{"formula": "Ir on Cu's site in amorphous Cu50Zr50", "case": "mean over sites", "xc": "RPBE on r²SCAN geometries", "remark": "not checked against measurements; a learned potential made the glass; sites were chosen for an easy hop of the host's atom", "binding energy to a neighboring Cu vacancy (positive = attractive) [eV]": 0.15, "jump barrier into an adjacent copper vacancy [eV]": 1.03}